Computed values

crystal; symmetry; case; theory; result
trigonal GaAlAsSb; #156; +3.6% uniaxial strain along [1-100], other dimensions held; DFT (PBE); "strain energy 9.539 meV atom⁻¹; applied uniaxial stress (σ > 0 for tension) 3.155 GPa"
SiC; Pmm2; -1.2% biaxial strain in the (010) plane; MEAM (force field); "strain energy 4.456 meV atom⁻¹; average in-plane stress (σxx + σyy)/2 (tensile > 0) -5.783 GPa"
orthorhombic YBa2Cu3O7; #47; +1% uniaxial strain along [100]; PET-MAD-S 1.6 (machine-learned potential); "strain energy 0.783 meV atom⁻¹; applied uniaxial stress (σ > 0 for tension) 1.839 GPa"
monoclinic NaInI2O6; #7; +1.5% biaxial strain in the (001) plane, other dimensions held; DFT (PBEsol); "strain energy 1.836 meV atom⁻¹; average in-plane stress (σxx + σyy)/2 (tensile > 0) 1.115 GPa"
γ-trisilicon tetranitride; -; +1.6% biaxial strain in the (001) plane, other dimensions held; GFN1-xTB (tight binding); "strain energy 8.266 meV atom⁻¹; average in-plane stress (σxx + σyy)/2 (tensile > 0) 8.840 GPa"
orthorhombic BaSnHf2O6; #25; +1.6% biaxial strain in the (001) plane; DFT (PBEsol); "strain energy 6.252 meV atom⁻¹; average in-plane stress (σxx + σyy)/2 (tensile > 0) 4.648 GPa"
tetragonal Ba2Mn3As2O2; #119; -1% uniaxial strain along [110]; MACE-MPA-0 (machine-learned potential); "strain energy 0.576 meV atom⁻¹; applied uniaxial stress (σ > 0 for tension) -0.862 GPa"
monoclinic GaAl5P3Sb3; #8; -2% uniaxial strain along [010]; PET-OMat-S (machine-learned potential); "strain energy 2.570 meV atom⁻¹; applied uniaxial stress (σ > 0 for tension) -1.662 GPa"